Computed values

Formula & Method & Valence band offset (film relative to the substrate) [eV] & Conduction band offset (film relative to the substrate) [eV] \\
\hline
PtP$_{2}$(110)/Si(110) heterojunction, coincidence cell 3 & r2SCAN+rVV10 with HSE06 band edges & -0.300 & 0.342 \\